DFT results

[HSE06 hybrid DFT] BaYIn2 (P4/mmm): mean atomic volume = 32.0 A^3/atom
[DFT-LDA] Tl2Na2TiTe4 (C222) (remark: doubtful: it includes the strain energy of another functional's geometry): formation energy from the elements = -0.46 eV atom⁻¹
[DFT (PBEsol)] AgZn2AlTe4 (I-42m): hole conductivity effective mass (directional harmonic mean) = 0.217 m0, Hill shear modulus = 20.77 GPa, E_VRH = 54.76 GPa, elastic stiffness coefficient c11 = 68.15 GPa, elastic stiffness coefficient c12 = 40.71 GPa
[DFT (PBEsol)] HfTaNbSi6 (P2): lowest optical phonon frequency at Γ (imaginary shown as negative) = 98.70 cm⁻¹, electron-phonon coupling constant λ = 0.237, electronic mean free path at T = 300 K = 16.80 nm
[DFT (PBEsol)] ordered Ta0.5Nb0.5N (Fmmm) (remark: doubtful: the cell and its end members may not have kept one structure): NbN–TaN mixing energy (Pm-3m endmembers as reference) = -3.203 meV per atom
[DFT (PBEsol)] rock-salt TiN: DOS within ~0.2 eV of E_F = 0.399 states/eV per atom, average Fermi velocity = 7.349 10⁵ m/s, direction-averaged ω_p = 7.931 eV, ρ × λ (directional average) = 5.916 10⁻¹⁶ Ω m² [measured: plasma energy 7 eV]
[N12] ordered Ge0.625Sn0.375 (R3m): mean atomic volume = 27.4 A^3/atom
[DFT (PBEsol)] GaSb6P2As5 (R3m): formation energy from the elements = 0.18 eV atom⁻¹
[HSE06+D3] CO2 (Pnma): lowest optical phonon frequency at Γ (imaginary shown as negative) = 46.60 cm⁻¹
[DFT-LDA] LuRhAu2 (P4/mmm), on the lattice of ScRhAu2: DOS within ~0.2 eV of E_F = 0.135 states/eV per atom
[PBEsol on HSE06 bands + spin-orbit coupling] B2NP (I-42d), -1.2% (001) biaxial strain: direction-averaged μ_e at 300 K = 906.4 cm²/Vs, electron mobility μ_⊥ (perpendicular to the strained plane, T = 300 K) = 1281 cm²/Vs, directionally averaged hole mobility at 300 K = 209.9 cm²/Vs, mean in-plane hole mobility at 300 K (plane of strain) = 181.4 cm²/Vs
[r²SCAN-L] AgZnGaAl2 (I4mm): calculated band gap = 0.00 eV
[DFT-LDA] Mg2LaScMn4Al2 (C222): magnetic moment per atom = 0.45 μ_B/atom
[PET-MAD-S 1.6 (machine-learned potential)] W2N (P63/mmc), +4.5% (10-10) biaxial strain: elastic strain energy = 75.10 meV per atom, direction-averaged in-plane stress σ_ip (positive for tension) = 21.23 GPa
[r2SCAN meta-GGA] Ca5As8 (C2/m): hole conductivity effective mass (directional harmonic mean) = 0.300 m0, Γ-point frequency of the computational cell's topmost phonon branch = 266.4 cm⁻¹
[DFT (PBEsol)] K4BeBi2 (R-3m) (remark: doubtful): hole conductivity effective mass (directional harmonic mean) = 1.463 m0